{"compound": "CdNaSb", "space_group": "No. 129", "system": "V_Cd^{×} defect, 24-atom supercell, elemental reference states", "method": "PET-MAD-S 1.6 (machine-learned potential)", "E_form [eV]": 1.08}
{"compound": "UCoAs2", "space_group": "P4/nmm", "system": "neutral N interstitial, 32-atom cell, from the pure elements", "method": "r²SCAN", "remark": "doubtful: it includes the strain energy of another functional's geometry", "E_form [eV]": -0.82}
{"compound": "YCaSe2F", "space_group": "No. 129", "system": "Y_Ca^{×} defect, 30-atom supercell, elemental reference states", "method": "SevenNet-0 (machine-learned potential)", "E_form [eV]": -0.86}
{"compound": "InAlScYN4", "space_group": "No. 10", "system": "Y_Sc^{×} defect, 32-atom supercell, elemental reference states", "method": "HSE06", "remark": "doubtful: it includes the strain energy of another functional's geometry", "E_form [eV]": 0.84}